RbMnO4H4 (No. 2) / r²SCAN+rVV10 / mass per unit volume 3.35 g/cm^3 / cohesion energy 3.96 eV atom⁻¹
VMgHO2 (No. 123) / r²SCAN linear response, mean field / T_N^MFA (linear response) 868 K
Pb5Mn3O12 (R3) / r²SCAN+U / calculated band gap 0.85 eV
PbSe (lead selenide) (No. 148) / HSE / calculated band gap 1.64 eV; vs measured: PbSe (Fm-3m): band gap 0.28 eV (300 K)
ScTaO4 (scandium tantalum oxide) (No. 4) / r²SCAN / E_f -3.45 eV atom⁻¹
SrZnSi2N4 (P-62c), anion: N / r²SCAN / reaction energy for hydrolysis to NH3 -1.82 eV per H₂O
CoCl2O8 (No. 148) / r²SCAN+rVV10 / mass per unit volume 3.11 g/cm^3 / energy above the convex hull of competing phases 195 meV/atom / cohesion energy 2.96 eV atom⁻¹; vs measured: CoCl2O8 (R-3m): density 2.95 g/cm³
Li5Ti3O8 (lithium titanium oxide) (No. 22) / r²SCAN / maximum local magnetic moment 0.31 Bohr magnetons / magnetisation μ_0M 0.00 T / energy advantage of parallel spin alignment over the best alternative arrangement -9 meV per magnetic atom
Tl3TaO4 (Imm2) / HSE / atomic volume 22.7 Å^3/atom
NaRuAs (sodium ruthenium arsenide) (No. 129) / r²SCAN / E_f -0.50 eV atom⁻¹
Fe2VO4 (C2/m) / r²SCAN+U / atomic volume 10.8 Å^3/atom
Na2PdS2 (sodium palladium sulfide) (No. 36) / HSEsol / calculated band gap 2.03 eV